Relaxed structures from a DFT study of a C vacancy near the interface of SiO2 on the polar faces of 4H-SiC (model 3)

They can include metastable forms and reference structures, such as a clean host or a free molecule. Learned potentials proposed many of the starting structures, and made any amorphous part.

A periodic cell (C90H8O62Si119, charge -1, net moment 1 μB), relaxed in r2SCAN:
279
Lattice="11.0972 0 0 -0.4268 11.089 0 -0.2774 0.1456 26.3739" pbc="T T T"
C 4.116 4.482 0.596
C 3.244 7.457 0.585
C 5.026 1.512 0.704
C 1.948 2.171 0.748
C 10.119 2.997 0.722
C 7.128 3.768 0.677
C 1.14 5.202 0.733
C 0.017 0.041 0.751
C 8.007 0.747 0.792
C 9.289 5.951 0.782
C 6.294 6.7 0.765
C 0.315 8.162 0.777
C 5.493 9.62 0.766
C 2.399 10.399 0.833
C 8.467 8.98 0.946
Si 3.711 2.735 1.226
Si 9.742 1.252 1.287
Si 6.742 2.022 1.32
Si 0.713 3.482 1.328
Si 8.844 4.229 1.317
Si 5.843 4.974 1.303
Si 2.849 5.718 1.258
Si 4.975 7.917 1.314
Si 4.178 10.866 1.284
Si -0.116 6.444 1.354
Si 8.016 7.182 1.357
Si 2.012 8.646 1.362
Si 10.211 9.432 1.411
Si 1.61 0.529 1.616
Si 7.081 10.083 1.853
C 9.765 1.311 3.202
C 6.718 2.084 3.197
C 3.717 2.751 3.158
C 0.75 3.495 3.223
C 8.861 4.217 3.21
C 5.846 4.976 3.192
C 2.866 5.701 3.17
C -0.097 6.45 3.239
C 8.038 7.127 3.226
C 4.938 7.87 3.192
C 2.033 8.655 3.249
C 4.149 10.88 3.189
C 10.186 9.411 3.282
C 1.611 0.537 3.406
Si 6.341 0.328 3.72
Si 6.706 8.387 3.662
Si 8.447 2.505 3.823
Si 5.425 3.263 3.812
Si 2.451 3.988 3.814
Si 10.565 4.728 3.845
Si 7.575 5.439 3.83
Si 4.559 6.186 3.824
Si 3.74 9.152 3.838
Si 8.89 10.691 3.827
Si 3.345 1.038 3.873
Si 0.322 1.797 3.9
Si 1.609 6.931 3.853
Si 9.718 7.681 3.86
Si 0.767 9.877 3.934
C 6.73 8.44 5.65
C 6.329 0.275 5.667
C 8.446 2.507 5.724
C 5.442 3.248 5.713
C 2.465 3.992 5.726
C 10.576 4.733 5.746
C 7.577 5.461 5.728
C 4.588 6.202 5.722
C 3.741 9.163 5.735
C 8.88 10.647 5.742
C 3.337 1.038 5.761
C 0.332 1.784 5.782
C 1.615 6.942 5.753
C 9.725 7.687 5.754
C 0.769 9.894 5.809
Si 6.732 2.006 6.309
Si 8.866 4.236 6.343
Si 5.867 4.974 6.338
Si 8.002 7.203 6.316
Si 5.032 7.934 6.319
Si 7.168 10.137 6.31
Si 4.191 10.883 6.335
Si 1.619 0.546 6.39
Si 9.722 1.279 6.364
Si 3.746 2.765 6.356
Si 0.763 3.509 6.374
Si 2.891 5.713 6.362
Si -0.093 6.459 6.371
Si 2.049 8.662 6.391
Si 10.149 9.41 6.385
C 9.724 1.274 8.247
C 6.727 2.005 8.207
C 3.739 2.765 8.243
C 8.877 4.241 8.23
C 5.868 4.977 8.229
C 8.014 7.201 8.221
C 5.023 7.928 8.229
C 7.164 10.132 8.223
C 4.178 10.885 8.235
C 1.614 0.548 8.289
C 0.767 3.509 8.269
C 2.888 5.717 8.259
C -0.085 6.47 8.268
C 2.044 8.668 8.286
C 10.151 9.414 8.286
Si 8.014 0.77 8.836
Si 5.013 1.527 8.849
Si 7.161 3.742 8.816
Si 6.315 6.707 8.845
Si 10.996 0.05 8.913
Si 2.047 2.277 8.907
Si 10.152 2.997 8.862
Si 4.159 4.482 8.876
Si 1.186 5.235 8.902
Si 9.3 5.977 8.859
Si 3.319 7.434 8.899
Si 0.336 8.191 8.927
Si 8.446 8.91 8.892
Si 5.457 9.65 8.855
Si 2.471 10.396 8.895
C 8.008 0.763 10.718
C 5.001 1.529 10.742
C 10.154 2.989 10.746
C 7.166 3.747 10.687
C 6.323 6.71 10.732
C -0.107 0.06 10.831
C 2.05 2.285 10.82
C 4.151 4.485 10.774
C 1.181 5.239 10.807
C 9.321 5.981 10.753
C 3.308 7.43 10.819
C 8.46 8.902 10.819
C 5.45 9.645 10.752
C 2.465 10.403 10.798
C 0.342 8.207 10.856
Si 6.728 2.015 11.269
Si 8.884 4.243 11.297
Si 5.881 4.981 11.294
Si 1.613 0.554 11.427
Si 9.672 1.288 11.411
Si 0.745 3.513 11.403
Si 8.028 7.157 11.421
Si 5.031 7.916 11.376
Si 7.16 10.134 11.373
Si 4.181 10.887 11.377
Si 3.767 2.774 11.454
Si 2.879 5.7 11.463
Si -0.083 6.476 11.451
Si 2.058 8.694 11.477
Si 10.154 9.434 11.501
C 6.723 1.999 13.084
C 8.912 4.257 13.124
C 5.863 4.988 13.115
C 1.614 0.589 13.315
C 9.619 1.301 13.343
C 0.715 3.52 13.288
C 5.036 7.884 13.256
C 7.147 10.113 13.256
C 4.2 10.886 13.267
C 3.799 2.782 13.442
C 2.873 5.679 13.433
C -0.057 6.489 13.378
C 8.033 7.113 13.356
C 2.088 8.723 13.42
C 10.16 9.462 13.473
Si 6.332 0.338 13.768
Si 0.246 1.796 13.833
Si 8.291 2.656 13.849
Si 6.747 8.356 13.837
Si 3.369 1.025 13.909
Si 5.655 3.302 13.88
Si 10.518 4.762 13.882
Si 7.543 5.268 13.873
Si 4.641 6.142 13.857
Si 2.395 3.916 14.035
Si 1.656 6.998 14.028
Si 9.721 7.685 14.009
Si 3.862 9.164 13.952
Si 8.784 10.665 13.993
Si 0.813 9.994 14.059
C 7.171 3.73 15.102
O 6.46 0.57 15.388
O 0.096 1.865 15.448
O 3.432 0.845 15.535
O 10.215 4.832 15.517
O 4.868 5.945 15.472
H 9.705 7.651 15.493
O 6.71 8.26 15.466
O 4.23 9.151 15.589
O 8.464 10.69 15.633
O 2.056 3.637 15.673
O 1.774 7.199 15.67
O 1.023 10.242 15.709
H 7.175 3.723 16.188
Si 1.018 2.646 16.515
Si 5.552 8.755 16.487
Si 7.118 11.115 16.458
Si 2.409 0.165 16.588
Si 10.518 4.882 17.104
Si 4.72 6.054 17.069
Si 1.871 6.755 17.224
O 1.711 1.444 17.331
O 6.301 9.959 17.276
O 7.924 1.193 17.494
O 0.006 3.425 17.51
O 0.6 5.866 17.503
O 3.185 5.869 17.48
O 5.21 7.544 17.503
O 5.525 4.88 17.809
O 2.738 10.528 17.805
O 9.333 5.491 18.033
O 1.841 7.851 18.414
Si 7.612 1.675 18.987
O 7.049 3.19 19.006
Si 5.74 4.116 19.216
O 10.525 7.641 19.427
Si 2.596 10.535 19.42
Si 9.631 6.269 19.457
O 4.481 3.184 19.63
O 6.528 0.701 19.712
Si 0.928 8.215 19.719
O 8.993 1.631 19.832
O 1.172 9.829 19.827
O 3.85 9.632 19.928
O 3.063 0.952 20.035
O 8.181 6.692 20.013
O 6.001 5.225 20.361
O 10.408 5.17 20.376
O 5.888 7.881 20.523
Si 3.834 2.192 20.752
Si 6.786 6.568 20.813
Si 4.79 8.95 21.059
O 1.38 7.624 21.167
Si 6.265 0.625 21.327
Si 9.03 1.716 21.446
O 4.99 1.544 21.682
O 2.891 3.065 21.721
O 5.595 10.176 21.766
O 9.42 3.209 21.886
Si 10.352 4.525 21.86
O 7.562 1.3 22.015
O 10.058 0.645 22.063
O 2.813 5.707 22.091
O 3.822 8.148 22.06
Si 2.483 7.283 22.311
O 7.127 6.414 22.389
O 0.696 4.18 22.469
Si 2.303 4.266 22.628
O 9.655 5.627 22.795
O 8.693 9.626 23.356
Si 8.256 6.015 23.473
Si 9.45 11.052 23.516
O 2.018 7.604 23.86
O -0.154 11.009 24.126
O 2.73 4.173 24.197
O 8.62 7.281 24.398
O 9.006 0.826 24.549
O 7.794 4.846 24.456
O 6.385 8.575 24.542
Si 7.987 8.743 24.523
O 5.299 4.142 24.598
O 7.112 2.369 24.75
O 4.068 6.402 24.75
O 5.956 11.067 24.731
O 3.946 9.12 24.754
Si 3.932 4.818 25.11
Si 3.162 7.728 25.072
Si 6.767 3.849 25.207
Si 7.575 0.934 25.327
Si 5.383 9.655 25.294
Si 0.801 0.383 25.575
O 1.346 1.957 25.699
O 1.724 10.539 25.781
O 8.335 9.501 25.906
H 4.767 1.639 25.979
H 9.877 3.166 25.998
H 0.811 5.342 26.008
H 6.038 6.849 26.045
H 9.058 6.095 26.07
H 0.042 8.322 26.053

A periodic cell (C90H8O62Si119), relaxed in r2SCAN:
279
Lattice="11.0972 0 0 -0.4268 11.089 0 -0.2774 0.1456 26.3739" pbc="T T T"
C 7.979 0.859 0.629
C 7.113 3.818 0.642
C 4.107 4.523 0.59
C 3.249 7.511 0.588
C 5.436 9.684 0.627
C -0.01 0.064 0.74
C 4.994 1.556 0.667
C 1.929 2.196 0.742
C 10.099 3.018 0.736
C 1.136 5.23 0.743
C 9.269 6.005 0.804
C 6.294 6.751 0.759
C 0.287 8.188 0.79
C 2.357 10.424 0.811
C 8.402 9.07 0.957
Si 3.687 2.776 1.214
Si 4.119 10.909 1.231
Si 9.714 1.257 1.268
Si 6.704 2.094 1.265
Si 0.699 3.502 1.33
Si 8.827 4.264 1.313
Si 5.833 5.019 1.289
Si 2.852 5.76 1.257
Si 5.004 7.988 1.292
Si -0.122 6.464 1.367
Si 7.997 7.241 1.383
Si 1.997 8.672 1.369
Si 10.185 9.464 1.422
Si 6.971 10.368 1.462
Si 1.582 0.555 1.607
C 3.707 2.771 3.144
C 4.104 10.902 3.144
C 9.64 1.168 3.198
C 6.701 2.081 3.15
C 0.727 3.466 3.223
C 8.856 4.211 3.208
C 5.861 5 3.182
C 2.907 5.744 3.17
C -0.073 6.428 3.249
C 5.099 8.02 3.198
C 8.057 7.175 3.254
C 2.059 8.656 3.253
C 10.216 9.375 3.295
C 1.591 0.531 3.398
Si 6.292 0.301 3.589
Si 8.419 2.479 3.818
Si 5.417 3.275 3.801
Si 2.452 3.999 3.816
Si 7.584 5.449 3.842
Si 4.621 6.253 3.824
Si 3.765 9.181 3.841
Si 3.321 1.058 3.864
Si 0.268 1.744 3.9
Si 10.565 4.711 3.854
Si 1.628 6.935 3.866
Si 9.767 7.651 3.887
Si 6.898 8.465 3.932
Si 0.789 9.869 3.946
Si 8.857 10.468 3.951
C 6.353 0.242 5.606
C 3.343 1.032 5.749
C 8.451 2.488 5.717
C 5.45 3.24 5.7
C 2.47 3.987 5.721
C 10.582 4.719 5.75
C 7.592 5.45 5.736
C 4.604 6.207 5.72
C 3.759 9.155 5.737
C 0.326 1.765 5.778
C 1.627 6.936 5.759
C 9.741 7.67 5.778
C 6.75 8.392 5.793
C 0.782 9.882 5.818
C 8.904 10.614 5.813
Si 6.739 1.984 6.292
Si 5.879 4.965 6.343
Si 4.207 10.875 6.326
Si 1.626 0.535 6.397
Si 9.726 1.264 6.386
Si 3.752 2.759 6.355
Si 0.767 3.495 6.377
Si 8.876 4.217 6.353
Si 2.903 5.707 6.367
Si -0.076 6.441 6.392
Si 8.035 7.166 6.389
Si 5.029 7.918 6.373
Si 2.063 8.652 6.405
Si 10.175 9.384 6.433
Si 7.177 10.126 6.368
C 6.732 1.989 8.195
C 3.747 2.756 8.239
C 8.887 4.226 8.235
C 5.876 4.966 8.229
C 4.19 10.877 8.227
C 1.621 0.538 8.291
C 9.73 1.263 8.26
C 0.776 3.494 8.268
C 2.899 5.706 8.261
C -0.072 6.454 8.282
C 8.034 7.179 8.265
C 5.024 7.916 8.261
C 2.054 8.656 8.295
C 10.166 9.396 8.316
C 7.168 10.127 8.257
Si 7.168 3.728 8.82
Si 8.02 0.765 8.858
Si 5.02 1.517 8.852
Si 2.056 2.266 8.914
Si 10.162 2.985 8.876
Si 4.167 4.471 8.883
Si 1.198 5.219 8.912
Si 9.318 5.956 8.888
Si 6.322 6.693 8.87
Si 3.323 7.42 8.923
Si 8.458 8.898 8.924
Si 5.459 9.642 8.879
Si 2.48 10.387 8.901
Si -0.518 11.129 8.931
Si 0.35 8.175 8.952
C 8.014 0.756 10.732
C 5.008 1.519 10.742
C 7.172 3.736 10.689
C 6.33 6.699 10.748
C 2.058 2.274 10.823
C 10.162 2.978 10.755
C 4.158 4.474 10.778
C 1.19 5.226 10.813
C 9.332 5.966 10.772
C 3.312 7.417 10.833
C 8.466 8.891 10.838
C 5.454 9.636 10.767
C 2.472 10.393 10.801
C -0.527 11.139 10.842
C 0.351 8.194 10.871
Si 6.733 2.006 11.281
Si 8.891 4.229 11.312
Si 5.886 4.968 11.307
Si 1.621 0.545 11.437
Si 9.679 1.278 11.427
Si 0.753 3.501 11.414
Si 8.035 7.144 11.441
Si 5.036 7.905 11.393
Si 7.165 10.126 11.39
Si 4.185 10.879 11.388
Si 3.774 2.764 11.462
Si 2.886 5.687 11.477
Si -0.072 6.462 11.469
Si 2.065 8.685 11.492
Si 10.162 9.423 11.519
C 6.726 1.99 13.092
C 8.915 4.244 13.134
C 5.867 4.978 13.125
C 1.619 0.58 13.322
C 0.721 3.51 13.294
C 5.04 7.875 13.268
C 7.151 10.103 13.267
C 4.202 10.878 13.273
C 9.624 1.29 13.354
C 3.803 2.773 13.446
C 2.878 5.669 13.439
C -0.051 6.477 13.389
C 8.038 7.102 13.371
C 2.094 8.716 13.428
C 10.166 9.452 13.485
Si 6.334 0.328 13.776
Si 0.251 1.787 13.844
Si 3.372 1.017 13.917
Si 8.294 2.644 13.862
Si 5.658 3.292 13.892
Si 10.523 4.75 13.891
Si 7.547 5.256 13.886
Si 4.645 6.133 13.869
Si 6.751 8.346 13.852
Si 2.4 3.908 14.044
Si 1.662 6.99 14.037
Si 9.727 7.674 14.023
Si 3.866 9.157 13.963
Si 8.789 10.655 14.006
Si 0.819 9.986 14.071
C 7.173 3.719 15.113
O 6.456 0.558 15.393
O 3.435 0.842 15.541
O 0.102 1.862 15.458
O 10.213 4.817 15.522
O 4.866 5.938 15.483
H 9.714 7.641 15.506
O 6.711 8.253 15.479
O 4.233 9.149 15.597
O 8.465 10.683 15.642
O 2.061 3.633 15.679
O 1.781 7.198 15.674
O 1.027 10.239 15.717
H 7.177 3.713 16.199
Si 1.023 2.645 16.525
Si 5.553 8.752 16.499
Si 7.117 11.109 16.463
Si 2.412 0.165 16.595
Si 10.515 4.877 17.108
Si 4.71 6.055 17.08
Si 1.865 6.757 17.229
O 1.715 1.443 17.339
O 6.304 9.956 17.286
O 7.915 1.204 17.481
O 0.014 3.427 17.519
O 0.586 5.876 17.5
O 3.175 5.869 17.491
O 5.202 7.544 17.513
O 5.516 4.885 17.823
O 2.74 10.531 17.813
O 9.323 5.481 18.03
O 1.83 7.858 18.414
Si 7.597 1.681 18.972
O 7.024 3.189 19.014
Si 5.721 4.12 19.229
Si 9.619 6.273 19.445
O 10.507 7.649 19.415
Si 2.578 10.542 19.425
O 4.457 3.195 19.644
O 6.527 0.69 19.699
Si 0.907 8.226 19.708
O 8.986 1.656 19.806
O 1.15 9.839 19.822
O 3.827 9.633 19.935
O 8.167 6.693 19.999
O 3.05 0.954 20.053
O 5.99 5.224 20.379
O 10.4 5.182 20.374
O 5.87 7.883 20.513
Si 3.827 2.193 20.764
Si 6.775 6.575 20.8
Si 4.771 8.945 21.053
O 1.352 7.635 21.161
Si 6.262 0.615 21.31
Si 9.024 1.735 21.414
O 4.999 1.546 21.678
O 2.895 3.058 21.756
O 5.578 10.171 21.764
O 9.386 3.229 21.882
Si 10.339 4.532 21.852
O 10.081 0.673 22.012
O 7.573 1.274 21.997
O 2.779 5.709 22.092
O 3.806 8.135 22.055
Si 2.454 7.287 22.297
O 7.131 6.45 22.381
O 0.676 4.16 22.466
Si 2.28 4.266 22.63
O 9.664 5.646 22.797
O 8.685 9.67 23.339
Si 8.268 6.064 23.454
Si 9.454 11.091 23.459
O 1.981 7.611 23.852
O -0.168 11.041 24.108
O 2.699 4.206 24.21
O 8.627 7.332 24.384
O 8.998 0.892 24.468
O 7.796 4.93 24.475
O 6.373 8.63 24.485
Si 7.978 8.784 24.497
O 7.078 2.466 24.628
O 5.279 4.218 24.575
O 5.924 11.133 24.628
O 3.898 9.158 24.66
O 4.049 6.45 24.753
Si 3.131 7.769 25.044
Si 3.905 4.865 25.098
Si 7.543 1.033 25.164
Si 6.749 3.926 25.164
Si 5.332 9.711 25.157
Si 0.778 0.398 25.558
O 1.338 1.965 25.698
O 1.681 10.528 25.767
H 4.722 1.691 25.942
O 8.317 9.525 25.899
H 9.856 3.16 26.011
H 0.813 5.361 26.017
H 6.062 6.895 26.039
H 9.025 6.164 26.09
H 0.017 8.338 26.066

A periodic cell (C90H8O62Si119), relaxed in r2SCAN:
279
Lattice="11.0972 0 0 -0.4268 11.089 0 -0.2774 0.1456 26.3739" pbc="T T T"
C 8.107 0.838 0.629
C 4.14 4.499 0.61
C 3.322 7.495 0.609
C 0.08 0.069 0.721
C 5.058 1.517 0.702
C 1.988 2.194 0.738
C 10.166 3.064 0.691
C 7.146 3.757 0.68
C 1.18 5.242 0.733
C 9.299 5.994 0.794
C 6.328 6.715 0.773
C 0.385 8.167 0.755
C 8.591 8.985 0.768
C 5.633 9.677 0.809
C 2.459 10.411 0.831
Si 9.829 1.319 1.226
Si 3.742 2.749 1.231
Si 6.769 2.005 1.304
Si 0.757 3.52 1.319
Si 8.858 4.263 1.307
Si 5.864 4.98 1.306
Si 2.888 5.748 1.27
Si 8.035 7.246 1.337
Si 5.051 7.952 1.343
Si 4.231 10.881 1.309
Si -0.093 6.467 1.352
Si 2.061 8.657 1.367
Si 10.296 9.443 1.358
Si 7.409 10.269 1.451
Si 1.661 0.551 1.604
C 9.767 1.339 3.147
C 6.749 1.896 3.197
C 3.727 2.746 3.162
C 0.751 3.51 3.215
C 8.832 4.26 3.201
C 5.856 4.95 3.196
C 2.869 5.718 3.18
C -0.125 6.465 3.237
C 7.958 7.34 3.227
C 4.953 7.903 3.223
C 10.21 9.423 3.232
C 4.122 10.857 3.21
C 2.015 8.653 3.254
C 1.613 0.547 3.395
Si 8.878 10.677 3.634
Si 8.431 2.503 3.815
Si 5.448 3.197 3.817
Si 2.456 3.994 3.823
Si 10.551 4.739 3.845
Si 7.549 5.519 3.829
Si 4.561 6.181 3.842
Si 6.256 0.097 3.91
Si 3.334 1.04 3.889
Si 0.322 1.806 3.888
Si 1.586 6.935 3.865
Si 9.7 7.723 3.859
Si 6.569 8.532 3.933
Si 3.696 9.14 3.869
Si 0.765 9.892 3.931
C 8.796 10.63 5.635
C 8.413 2.507 5.713
C 5.428 3.237 5.715
C 2.444 3.985 5.728
C 10.553 4.731 5.741
C 7.557 5.474 5.724
C 4.56 6.196 5.736
C 9.692 7.688 5.75
C 6.262 0.275 5.779
C 3.306 1.033 5.773
C 0.298 1.777 5.767
C 1.587 6.94 5.759
C 6.676 8.402 5.798
C 3.708 9.157 5.764
C 0.733 9.897 5.803
Si 9.677 1.263 6.328
Si 6.704 2.008 6.346
Si 8.843 4.235 6.342
Si 5.847 4.97 6.345
Si 1.585 0.545 6.398
Si 3.723 2.76 6.368
Si 0.735 3.502 6.375
Si 2.861 5.706 6.376
Si -0.122 6.457 6.378
Si 7.983 7.189 6.371
Si 4.973 7.913 6.395
Si 2.007 8.659 6.409
Si 10.098 9.414 6.359
Si 7.125 10.132 6.37
Si 4.135 10.877 6.399
C 9.689 1.258 8.222
C 6.702 2.007 8.23
C 3.713 2.761 8.25
C 8.848 4.236 8.227
C 5.842 4.972 8.233
C 1.581 0.544 8.292
C 0.738 3.501 8.266
C 2.857 5.712 8.267
C -0.117 6.465 8.271
C 7.994 7.189 8.254
C 4.978 7.918 8.276
C 2.006 8.664 8.298
C 10.111 9.417 8.269
C 7.14 10.129 8.258
C 4.135 10.878 8.275
Si 7.135 3.741 8.834
Si 7.988 0.77 8.857
Si 4.983 1.525 8.873
Si 2.018 2.272 8.915
Si 10.122 2.985 8.857
Si 4.131 4.479 8.888
Si 1.154 5.228 8.91
Si 9.277 5.966 8.88
Si 6.286 6.699 8.871
Si 3.275 7.426 8.93
Si 0.297 8.19 8.931
Si 8.422 8.905 8.916
Si 5.422 9.645 8.887
Si 2.429 10.391 8.921
Si 10.535 11.135 8.914
C 7.982 0.76 10.731
C 10.124 2.979 10.742
C 7.14 3.745 10.698
C 6.295 6.704 10.749
C 4.973 1.526 10.756
C 2.022 2.279 10.825
C 4.123 4.481 10.782
C 1.151 5.232 10.812
C 9.296 5.971 10.767
C 3.272 7.424 10.838
C 8.434 8.895 10.832
C 5.421 9.64 10.771
C 2.429 10.396 10.814
C 10.532 11.143 10.832
C 0.308 8.203 10.858
Si 6.701 2.012 11.284
Si 8.859 4.234 11.31
Si 5.853 4.975 11.31
Si 1.581 0.55 11.44
Si 9.645 1.282 11.423
Si 0.715 3.505 11.41
Si 8.002 7.149 11.438
Si 5 7.91 11.395
Si 7.133 10.129 11.387
Si 4.148 10.882 11.392
Si 3.738 2.771 11.468
Si 2.848 5.692 11.479
Si -0.11 6.471 11.464
Si 2.022 8.688 11.495
Si 10.126 9.43 11.514
C 6.696 1.992 13.094
C 8.887 4.248 13.135
C 5.836 4.981 13.127
C 1.583 0.584 13.325
C 0.687 3.513 13.293
C 5.007 7.877 13.269
C 7.12 10.105 13.262
C 4.168 10.878 13.276
C 9.593 1.294 13.351
C 3.771 2.777 13.448
C 2.845 5.671 13.441
C -0.081 6.485 13.387
C 8.007 7.106 13.367
C 2.058 8.718 13.434
C 10.135 9.457 13.482
Si 6.301 0.328 13.771
Si 0.217 1.791 13.846
Si 6.72 8.349 13.848
Si 3.34 1.021 13.919
Si 8.264 2.648 13.861
Si 5.628 3.295 13.893
Si 10.494 4.757 13.891
Si 7.517 5.26 13.885
Si 4.614 6.134 13.868
Si 2.367 3.91 14.044
Si 1.633 6.992 14.044
Si 9.695 7.68 14.02
Si 3.833 9.158 13.968
Si 8.757 10.657 13.999
Si 0.787 9.99 14.076
C 7.145 3.722 15.112
O 6.419 0.546 15.388
O 3.405 0.849 15.543
O 0.067 1.864 15.46
O 10.196 4.832 15.525
O 4.843 5.938 15.479
H 9.683 7.649 15.504
O 6.683 8.255 15.475
O 4.203 9.143 15.602
O 8.435 10.673 15.634
O 2.028 3.632 15.679
O 1.769 7.192 15.683
O 1.005 10.24 15.724
H 7.153 3.715 16.197
Si 0.992 2.643 16.527
Si 5.527 8.747 16.499
Si 7.086 11.101 16.45
Si 2.39 0.168 16.602
Si 10.505 4.889 17.111
Si 4.706 6.041 17.077
Si 1.867 6.75 17.239
O 1.684 1.442 17.344
O 6.279 9.952 17.286
O 7.888 1.211 17.445
O -0.014 3.43 17.52
O 3.173 5.85 17.495
O 0.586 5.874 17.513
O 5.189 7.533 17.513
O 5.527 4.865 17.799
O 2.736 10.546 17.817
O 9.323 5.509 18.038
O 1.853 7.846 18.431
Si 7.614 1.669 18.948
O 7.073 3.19 19.014
Si 5.756 4.109 19.207
O 10.54 7.66 19.443
Si 2.608 10.546 19.433
Si 9.651 6.285 19.455
O 4.502 3.178 19.634
O 6.536 0.694 19.683
O 9.02 1.573 19.746
Si 0.945 8.228 19.734
O 1.185 9.841 19.841
O 3.859 9.628 19.925
O 8.208 6.699 20.032
O 3.097 0.951 20.076
O 6.013 5.228 20.342
O 10.454 5.19 20.358
O 5.902 7.882 20.501
Si 3.883 2.193 20.774
Si 6.795 6.568 20.792
Si 4.811 8.95 21.044
O 1.401 7.651 21.193
Si 6.311 0.611 21.299
Si 9.099 1.663 21.352
O 5.065 1.557 21.687
O 2.964 3.073 21.765
O 9.473 3.158 21.778
Si 10.385 4.481 21.807
O 5.622 10.17 21.754
O 10.179 0.638 21.966
O 7.652 1.228 21.966
O 2.826 5.724 22.116
O 3.862 8.153 22.072
Si 2.513 7.304 22.323
O 0.725 4.155 22.439
O 7.114 6.406 22.376
Si 2.325 4.273 22.633
O 9.63 5.501 22.781
O 8.787 9.639 23.225
Si 8.262 5.997 23.429
Si 9.555 11.057 23.416
O 2.087 7.646 23.888
O -0.074 11.029 24.093
O 2.714 4.21 24.22
O 8.738 7.28 24.268
O 9.08 0.842 24.425
Si 8.135 8.742 24.404
O 7.735 4.966 24.527
O 7.199 2.455 24.629
O 5.277 4.095 24.616
O 6.535 8.626 24.588
O 6.017 11.109 24.7
O 4.124 6.407 24.77
O 4.062 9.127 24.797
Si 3.934 4.824 25.117
Si 3.238 7.747 25.085
Si 7.654 1.019 25.165
Si 6.765 3.877 25.199
Si 5.496 9.687 25.292
Si 0.87 0.401 25.545
O 1.405 1.978 25.689
O 8.668 9.432 25.754
O 1.792 10.555 25.78
H 4.771 1.626 25.977
H 9.923 3.258 25.968
H 0.849 5.382 26.008
H 0.117 8.309 26.032
H 9.033 6.171 26.078
H 6.048 6.863 26.052
